| crystal | space group | case | method | remark | result |
|---|---|---|---|---|---|
| fluorite CdF2 | Fm-3m | (111) surface, 9.3 Å film | r2SCAN meta-GGA | - | avg. NN distance r$_{NN}$ 2.341 Å; extent of the slab's atomic coordinates along the surface normal 7.830 Å; shortest interatomic distance d$_{min}$ 2.340 Å |
| Sn$_3$Si$_5$ | P3m1, #156 | - | r2SCAN meta-GGA | - | density of states N(E) averaged over approximately E$_F$ ± 0.4 eV 0.061 states/eV per atom |
| In$_2$Al$_2$P$_3$As | Cm, #8 | - | DFT (PBEsol) | - | calculated energy gap 0.9 eV |
| CdHgSe2 | P3m1 | neutral Cd-on-Hg antisite, 36-atom cell, from the pure elements | PET-OMAD-S+D3(BJ) (machine-learned potential) | - | E$_f$ -0.7 eV |
| GdN | - | (001)-oriented slab, ~12 Å thick, outermost Gd replaced by Y | DFT (PBE) | - | maximum atom-resolved spin moment 6.936 Bohr magnetons |
| R8 Si(11-20) | - | 16.5 Å slab, dangling bonds saturated with H | HSE06 hybrid DFT | - | E$_{vac}$ − E$_{CBM}$ 3.9 eV |
| ZrTiN2 | R-3m | (10-10) surface, 3.6 Å film | DFT (PBE) | - | avg. NN distance r$_{NN}$ 2.046 Å; extent of the slab's atomic coordinates along the surface normal 4.029 Å; shortest interatomic distance d$_{min}$ 1.944 Å |
| lautite (CuAsS) | - | (001) surface plane, 10.7 Å thin film | r2SCAN meta-GGA | doubtful: it includes the strain energy of another functional's geometry | E$_{surf}$ 1.1 J/m2 |